Task: estimate the HSE06 result for a complex of zinc incorporated on the aluminum sublattice and the hydrogen interstitial (Zn<sub>Al</sub>–H<sub>i</sub>) in wurtzite aluminium nitride (P6<sub>3</sub>mc) (charge +1, spin 1/2, about Cs symmetry, nucleus: Al with 4 N at 1.87 to 1.90 Å, 1.9 Å from the atom with the most spin, mean of 2 alike) (remark: the isotropic part lacks core polarization).
Answer: isotropic ²⁷Al hyperfine coupling a -23.0 MHz and axial ²⁷Al hyperfine coupling b (A∥ = a + 2b) 0.84 MHz

Task: estimate the r2SCAN on HSE06 geometries result for a complex of chlorine incorporated on the oxygen sublattice and zirconium incorporated on the aluminum sublattice (ClO–ZrAl) in α-aluminum(III) oxide (R-3c) (charge +1, spin 1/2, about C1 symmetry, nucleus: Al with 6 O at 1.84 to 2.00 Å, 3.46 Å from the atom with the most spin) (remark: the isotropic part lacks core polarization).
Answer: isotropic ²⁷Al hyperfine coupling a 22.6 MHz and axial ²⁷Al hyperfine coupling b (A∥ = a + 2b) 1.40 MHz